DFT results

PBEsol ΔSCF on r²SCAN geometries predicts that bromine at the tellurium position in zinc-blende CdTe (charge +1, atom: Te with 4 Cd at 2.80 to 2.86 Å, 4.6 Å from the defect) (remark: such values missed their lab check, which had only other elements) has a binding-energy shift of the Te 3d photoemission peak from its position in the defect-free material of 0.29 eV.